First-principles data

Within TM, AlBSb2 (R3m) (+0.75% biaxial strain in the (10-10) plane) is found to have a DOS near E_F (about ±0.2 eV) of 0.033 states/eV per atom. HfZr2NiSi4 (No. 6) (-1.5% equibiaxial strain in (010)) was studied in DFT (r2SCAN), where its mean atomic volume equals 16.3 A^3/atom. Ti2Al3Ir3 (No. 166) was studied in DFT (r2SCAN), where its ΔE_f equals -0.73 eV atom⁻¹. Within hybrid DFT (HSE06), Ni12AlAgCu2 (No. 2) is found to have a calculated electronic band gap of 0.00 eV.